Simulation summary

## K7Cu3O8 in P-1
DFT (r2SCAN) results
energy separation between the two highest valence bands: 0.03 eV

## BrCdTeTl in No. 156
r²SCAN+rVV10 results
energy separation between the two highest valence bands: 0.13 eV

## C₈H₁₄F₂O₅ in No. 2
r²SCAN+rVV10 results
energy separation between the two highest valence bands: 0.00 eV

## CaSiSr in No. 62
DFT (r2SCAN) results
energy separation between the two highest valence bands: 0.00 eV

## C14H8N2O2 in P21/c
r²SCAN+rVV10 results
energy separation between the two highest valence bands: 0.00 eV

## C₁₇H₈Br₂O₃ in No. 15
r²SCAN+rVV10 results
energy separation between the two highest valence bands: 0.20 eV

## Ga₄NaNdS₈ in No. 70
DFT (r2SCAN) results
energy separation between the two highest valence bands: 0.00 eV

## KPrSeS in R3m
r²SCAN+rVV10 results
energy separation between the two highest valence bands: 0.00 eV